Calculations on the insertion reaction ScCl$_{3}$ + SiH$_{2}$ → Sc(SiH$_{2}$Cl)Cl$_{2}$ in the gas phase with PBE0-D3(BJ)//ωB97X-D3(BJ) (remark: the same calculation in ωB97M-V missed its lab check on transition metals' reaction enthalpies; the bond is only partly broken in the product) yield a heat of reaction ΔH at 298 K of -180.0 kJ mol⁻¹.
Calculations on the gas-phase reaction Hf(NiPr2)(OMe)3 → HfH(OMe)3 + iPrN=CMe2 with ωB97M(2)//PBE0-D3(BJ) (remark: not checked against measurements) yield a heat of reaction at 298 K (ΔH, negative if exothermic) of 167.6 kJ mol⁻¹.